| crystal | symmetry | theory | remark | mixing enthalpy with respect to Immm RuAg6Pd2 and Immm RuAg6Ir2 [meV atom⁻¹] |
|---|---|---|---|---|
| RuAg6IrPd | Imm2 | TM | doubtful: it includes the strain energy of another functional's geometry | -5.487 |